Ag2SnS2Se in Cmc21, no. 36 by r2SCAN+D3(BJ) => m_e* 0.09 m_0
MoSeTe in Pnnm, no. 58 by DFT (r2SCAN) => m_e* 0.49 m_0
Sc2CrF8 in C2/m, no. 12 by DFT (PBEsol) (remark: doubtful) => m_e* 2.24 m_0
SbNSe in P21/c, no. 14 by HSE06+D3(BJ) (remark: doubtful) => m_e* 0.61 m_0
BaAu2SnSe4 in I222, no. 23 by mBJ => m_e* 0.58 m_0
BiInSb2Te6 in Pm, no. 6, 2D sheet, 1-layer slab by rev-vdW-DF2 (remark: doubtful: the gap is so narrow that the bands may be inverted) => m_e* 0.23 m_0
ordered Sr3Si0.75Ge0.25O in Pm, no. 6 by DFT (PBEsol) (remark: doubtful: the gap is so narrow that the bands may be inverted) => m_e* 0.12 m_0
Ge3S2I2 in C2/m, no. 12, 2D sheet, 1-layer slab by DFT (LDA) => m_e* 0.15 m_0
AsS2 in C2, sheet, 2 layers by r2SCAN+D3(BJ) => m_e* 1.33 m_0
Cs2BaI4 in C2/m, no. 12 by DFT (PBEsol) => m_e* 0.61 m_0
CdI2-type CaI2, 2D sheet, 1-layer slab by MGGAC => m_e* 0.66 m_0
ordered Ba0.5Sr0.25Ca0.25Te in P2/m, no. 10 by DFT (r2SCAN) => m_e* 0.37 m_0
ordered GaTe0.375Se0.625 in Cm, no. 8 by r2SCAN+D3(BJ) => m_e* 0.15 m_0
SnTeS4 in Pmn21, no. 31, 2D sheet, 3 monolayers by TPSS => m_e* 0.44 m_0
Ba3La4O9 in R3, no. 146 by mBEEF => m_e* 0.80 m_0
Li2MgTiO4 in I-4m2 by r2SCAN+D3(BJ)-ATM (remark: doubtful) => m_e* 0.80 m_0
CrGe2F6 in P-1, sheet, 1 layer by HISS => m_e* 1.20 m_0
Sn2PtSe6 in R-3 by r2SCAN+rVV10 (remark: doubtful: two programs disagree under rev-vdW-DF2) => m_e* 0.73 m_0
Pb4CdTe5 in C2/m, no. 12 by DFT (PBEsol) (remark: doubtful: it relaxed to a cell whose proportions differ from the given one's by over 8%) => m_e* 0.13 m_0
Be2Ge2PSbAs2 in C2 by r2SCAN+rVV10 => m_e* 0.32 m_0
2H-WSe2 by r2SCAN+D3(BJ) (remark: doubtful) => m_e* 0.49 m_0
Ge4Sn2STe5 in Cm by DFT (LDA) (remark: doubtful: the cells may differ in a second way, such as a distortion that only some of them made, so their differences needn't come from the stated change) => m_e* 0.21 m_0
MgAgCl3 in P-31m by N12 => m_e* 0.49 m_0
KLi2AsBr6 in R-3 by PBEsol+D3 => m_e* 0.82 m_0
ordered H3In0.5Ga0.5NF3 in Cm, no. 8 by r2SCAN+D3(BJ) => m_e* 0.55 m_0
PH4Br in P4/nmm, no. 129 by TASK => m_e* 0.53 m_0
MgSi2O5 in Cmcm, no. 63 by DFT (PBEsol) => m_e* 0.46 m_0
MgPbBr4 in P2/m, no. 10 by r2SCAN+rVV10 (remark: doubtful) => m_e* 0.58 m_0
ordered CaAlSi0.5Ge0.5O4F in C2, no. 5 by DFT (PBEsol) => m_e* 0.46 m_0
La2PbI2 in P-3m1, no. 164, 2D sheet, 2 monolayers by rVV10 (remark: doubtful: the gap is so narrow that the bands may be inverted) => m_e* 0.23 m_0
Cs2RbCrF6 in Fm-3m, no. 225 by DFT (r2SCAN) => m_e* 2.39 m_0
Ca2AgAu3Ge2S4Se4 in P2, no. 3 by PBEsol+D3(BJ) => m_e* 0.33 m_0